Computed values

| Formula | Theory | Change in zero-point energy upon adsorption [eV] | net Bader charge of the adsorbate [e] | Work function change upon adsorption at one adsorbate per 1.36 nm² [eV] | Maximum harmonic vibrational wavenumber of the adsorbate [cm-1] |
|---|---|---|---|---|---|
| CH3Br on the Si-terminated C49-TiSi2(021) surface (a < c < b) | rev-vdW-DF2 | 0.01 | -0.09 | -0.48 | 3104 |